| crystal | space group | functional | result |
|---|---|---|---|
| CuHg2AlTe4 | No. 121 | DFT-LDA | lowest zone-center optical phonon frequency (negative if imaginary) 31.60 cm⁻¹ |
| La4N2O3 | No. 12 | r2SCAN meta-GGA | lowest zone-center optical phonon frequency (negative if imaginary) 66.89 cm⁻¹; directionally averaged lattice thermal conductivity κ_L at 300 K 3.482 W m-1 K-1; orientation-averaged phonon thermal conductivity at 300 K for isotopically pure material 3.483 W m-1 K-1 |